formula & theory & occupation n_2p per O atom & O 2p-band center vs. VBM (occupied states) [eV] \\
\hline
chalconatronite (Na$_{2}$Cu(CO$_{3}$)$_{2}$·3H$_{2}$O) & r2SCAN+U+rVV10 & 4.9 & -3.80 \\